Calculated properties

Task: estimate the MS-PBEl result for an Ag-for-Ni substitution (Ag_Ni) in Al2NiSr (R3m) (7.69% Ag doping).
Answer: density of states N(E) averaged over approximately EF ± 0.4 eV 0.554 states/eV per atom

Task: estimate the TPSS result for CrGa2Ti2 (P4/mbm).
Answer: density of states N(E) averaged over approximately EF ± 0.4 eV 0.840 states/eV per atom, spin polarization near EF -35.58 % and largest on-site spin moment 2.416 Bohr magnetons

Q: What does r²SCAN give for an Ag-for-Au substitution (Ag_Au) in AuNb3 (P4/mmm) (substitution level 1/8)?
A: The density of states N(E) averaged over approximately EF ± 0.4 eV is 0.865 states/eV per atom.

Task: estimate the r²SCAN result for a neutral missing Li atom (V_Li) in LiNb2O4 (Pnnm) (calculated in a cell of 28 atoms).
Answer: density of states N(E) averaged over approximately EF ± 0.4 eV 0.522 states/eV per atom

Task: estimate the HSE06 result for a neutral Ir vacancy in Sc3Ir2Cu (Cmmm) (24-atom cell).
Answer: density of states N(E) averaged over approximately EF ± 0.4 eV 0.443 states/eV per atom

Task: estimate the OFR2 result for Sb substituting for Si (4-fold site) in IrNiSi4 (R-3m) (1 in 16).
Answer: density of states N(E) averaged over approximately EF ± 0.4 eV 0.257 states/eV per atom

Q: What does r²SCAN give for SiSnZr3 (Cmmm)?
A: The density of states N(E) averaged over approximately EF ± 0.4 eV is 0.712 states/eV per atom.

Q: What does r²SCAN+rVV10 give for neutral Al on the Ge site (Al_Ge) in Al3Ge2PtY3 (P-62m) (calculated in a cell of 27 atoms)?
A: The density of states N(E) averaged over approximately EF ± 0.4 eV is 0.353 states/eV per atom.

Task: estimate the TM result for BaAu3In3 (Pmmn).
Answer: density of states N(E) averaged over approximately EF ± 0.4 eV 0.398 states/eV per atom

Task: estimate the PBEsol result for CuNi3 (C2/m).
Answer: density of states N(E) averaged over approximately EF ± 0.4 eV 1.345 states/eV per atom, spin polarization near EF -53.12 % and largest on-site spin moment 0.539 Bohr magnetons

Q: What does PBEsol give for a neutral Pd vacancy in SrPdZnGa2 (I-4m2) (25-atom cell)?
A: The density of states N(E) averaged over approximately EF ± 0.4 eV is 0.483 states/eV per atom.

Q: What does HSE06 give for Br substituting for Te (site 3 of 3) in La6GeTe5 (C2/m) (1 in 15)?
A: The density of states N(E) averaged over approximately EF ± 0.4 eV is 0.435 states/eV per atom.

Task: estimate the HSE06 result for neutral Fe on the Zr site (Fe_Zr) (13-fold site) in Al2FeZr6 (P-62m) (calculated in a cell of 27 atoms).
Answer: density of states N(E) averaged over approximately EF ± 0.4 eV 0.721 states/eV per atom, spin polarization near EF -7.46 %, total spin magnetic moment of the cell 4.356 Bohr magnetons and largest on-site spin moment 3.403 Bohr magnetons

Q: What does r²SCAN give for MoSi7C8 (I-4m2)?
A: The density of states N(E) averaged over approximately EF ± 0.4 eV is 0.072 states/eV per atom, the spin polarization near EF is 52.75 % and the largest on-site spin moment is 1.106 Bohr magnetons.

Task: estimate the HSE12s result for neutral W on the Ru site (W_Ru) (site 1 of 3) in Mo2Ru5W (Fmm2) (calculated in a cell of 32 atoms).
Answer: density of states N(E) averaged over approximately EF ± 0.4 eV 0.724 states/eV per atom

Task: estimate the r²SCAN+D3(BJ)-ATM result for Sc2S (P63mc).
Answer: density of states N(E) averaged over approximately EF ± 0.4 eV 0.904 states/eV per atom